According to r2SCAN meta-GGA, Ag in dilute solid solution in L10 NiPt (P4/mmm, #123) (remark: it replaces Ni; with a chemical potential of -0.16 eV for the replaced atom) has an enthalpy of dissolution of the solute from its elemental form of 0.60 eV.

According to r2SCAN+rVV10, the (10-1) surface of BaSe2 (C2/c) (ending in Se over Ba, from the bulk band edges) has a valence band maximum below the vacuum level of 5.02 eV.

According to r2SCAN meta-GGA, a random solid solution of GdTaxNb1−xO4 (x = 0.5) (C2/c, #15) has a heat of formation of -3.46 eV/atom.

According to HSE06 hybrid DFT, the Hf_Ge–V_O pair in α-quartz GeO2 (P3121, #152) has a charge-state transition level (0/2+) referenced to the VBM of 3.29 eV and a charge-state transition level (0/2+) under the CBM of 2.18 eV.

According to r2SCAN meta-GGA, an excess electron self-trapped as a small polaron in KTaP2O6(P2O7) (P212121, #19) has a trapping energy E_trap of 0.95 eV, a level position below the CBM of 1.98 eV, an energy cost of the lattice distortion of 1.03 eV and an activation energy for hopping of 0.33 eV.

At the HSE06 hybrid DFT level, a Zn2Ge3O8(210) slab (P4332, #212) (terminated by O (out of 4 O), with O, a half-occupied layer of Zn, Ge2O3, 3 O (out of 4 O) and 2 Zn beneath, from the bulk band edges) shows an electron affinity χ of 4.41 eV.

At the r2SCAN meta-GGA level, a Zr2Te(001) slab (Pnma, #62) (terminated by a half-occupied layer of Zr, with Te beneath) shows a direction-averaged surface stress (tensile positive) of 1.4 N/m.

According to r2SCAN+rVV10 with HSE06 band edges, V_H in C5H5AgClN3O3 (P21212, #18) (4c site (0.26, 0.53, 0.7), in equilibrium with the host's decomposition products) has a midgap formation energy of 1.52 eV.

According to r2SCAN meta-GGA, the (001) surface of CoGa5 (I4/mcm) (ending in Ga over 2 Ga) has an electron work function of 4.97 eV.

At the r2SCAN meta-GGA level, a Mg5TiZn6(100) slab (Cmmm, #65) (Mg5TiZn6-terminated, with Mg5TiZn6 beneath) shows a perpendicular relaxation of the outermost titanium atoms away from the slab's central plane of -0.26 angstrom.

According to r2SCAN with HSE06 band edges, H_i in β-NaFeO2-type MgSiN2 (under the most favorable growth conditions for the defect) has a defect formation energy of the +1 charge state for E_F at the valence band edge of -0.51 eV, a defect formation energy of the 0 charge state for E_F at the valence band edge of 3.66 eV and a defect formation energy of the -1 charge state for E_F at the valence band edge of 6.20 eV.

At the r2SCAN meta-GGA level, the (10-11) surface of Ni3Cu (P-6m2) (ending in Ni over Ni and Ni and, on the other side, ending in Cu over Ni) shows an avg. surface energy γ_s of 2.20 J/m^2 and an average of the principal surface stresses (mean of both faces, tension positive) of 1.7 N/m.

At the r2SCAN meta-GGA level, millerite (NiS) (R3m) shows a shortest Ni–S distance of 2.26 angstrom.

At the r2SCAN+rVV10 level, a Cu2ZnSnTeSe3(110) slab (Cm, #8) (Te-terminated, with Zn beneath and, on the other side, Cu-terminated, with Se beneath) shows an avg. surface energy γ_s of 0.73 J/m^2 and an average of the principal surface stresses (mean of both faces, tension positive) of 0.7 N/m.

At the r2SCAN+rVV10 with HSE06 band edges level, S_i in α-NaFeO2-type KBiS2 (under the most favorable growth conditions for the defect) (remark: further charges may be stable) shows a midgap formation energy of 1.42 eV.

At the r2SCAN+rVV10 level, wurtzite MgTe shows a shortest Mg–Te distance of 2.79 angstrom.

At the r2SCAN with HSE06 band edges level, S_N in ZnGaON (Pca21, #29) shows a charge-state transition level (0/+) referenced to the VBM of 2.65 eV and a donor ionization energy (0/+) of 0.03 eV.

At the r2SCAN+rVV10 level, a HfNCl(0001) slab (R-3m, #166) (Cl-terminated, with Hf beneath, from the bulk band edges) shows an electron affinity χ of 4.30 eV.

At the r2SCAN+rVV10 with HSE06 band edges level, N on Se's site in chalcopyrite AgInSe2 (I-42d) shows an acceptor ionization energy (-/0) of 0.05 eV and a charge-state transition level (-/0) under the CBM of 0.88 eV.

At the r2SCAN meta-GGA level, a marcasite-type RuTe2(010) slab (Pnnm, #58) (Te-terminated, with Ru beneath) shows a direction-averaged surface stress (tensile positive) of 0.4 N/m.

At the r2SCAN meta-GGA level, the (130) surface of Sc7GeS5 (Cmcm) (ending in ScGe over 2 Sc and 2 S) shows an electron work function of 3.14 eV.

According to r2SCAN with HSE06 band edges, O_P in BeP2 (C2/c, #15) (8f position, fractional coordinates 0.17, 0.06, 0.92, synthesis conditions most favouring the defect) (remark: further charges may be stable) has a defect formation energy of the +1 charge state for E_F at the valence band edge of 4.17 eV and a defect formation energy of the -1 charge state for E_F at the valence band edge of 4.41 eV.

At the HSE06 hybrid DFT level, a Nb2Ir2InSb(110) slab (I-42d, #122) (Nb2Ir2InSb-terminated, with Nb2Ir2InSb beneath, from the bulk band edges) shows an electron affinity χ of 3.52 eV.

According to r2SCAN meta-GGA, an Y2MgGe2(100) slab (P4/mbm, #127) (Mg-terminated, with Ge beneath and, on the other side, Ge-terminated, with Y beneath) has an avg. surface energy γ_s of 1.26 J/m^2 and an average of the principal surface stresses (mean of both faces, tension positive) of 0.7 N/m.

At the r2SCAN meta-GGA level, the (101) surface of Sr3Al2O6 (I4/mmm) (ending in AlO over O) shows a theoretical E_gap at the surface of 2.64 eV.

At the r2SCAN+U level, a random solid solution of CaVxZr1−xO3 (x = 0.875) (Pnma, #62) shows a volume of 11.1 Å3/atom.

At the r2SCAN+rVV10 level, ScInS3 (Cmc21, #36) shows an exfoliation energy per unit area of 17.8 meV/Å^2, an E_exf of 44 meV atom⁻¹, an ionisation energy of the monolayer of 6.89 eV and an electron affinity E_EA of the free-standing monolayer of 4.52 eV.

At the r2SCAN+rVV10 level, AlTeSe4 (P2/m, #10) shows a layer thickness between outermost atomic planes of 3.19 angstrom, an interlayer distance in the bulk crystal of 6.21 angstrom and a min. interlayer contact length of 3.50 angstrom.

According to r2SCAN meta-GGA, the (001) surface of Ba2PtZn3 (Fmmm) (ending in half a plane of Ba over 2 Zn) has a surface energy γ of 0.76 J/m^2.

According to HSE06 hybrid DFT, the Ge_Si–P_Si pair in 4H-SiC (remark: shallow levels aren't counted) has an only thermodynamically stable charge state of 1 e.

At the r2SCAN meta-GGA level, BeSiAsP (Cc, #9) shows a volume of 17.8 Å3/atom.

At the HSE06 hybrid DFT level, the Cl_O–Ga_Zr pair in m-ZrO2 shows a binding energy E_b (Cl_O (q = +1) + Ga_Zr (q = -1) ⇌ (Cl_O-Ga_Zr) (q = 0), > 0 is attractive) of 1.55 eV and a binding energy E_b (Cl_O (q = -1) + Ga_Zr (q = -1) ⇌ (Cl_O-Ga_Zr) (q = -2), > 0 is attractive) of 1.52 eV.